Simulation summary

La4MgIn3 (space group #139) by DFT (r2SCAN) => interband ε2 (0.5 eV) 23, interband ε2 (0.75 eV) 33, interband ε2 (1 eV) 45, interband ε2 (1.25 eV) 40, interband ε2 (1.5 eV) 28, interband ε2 (2 eV) 21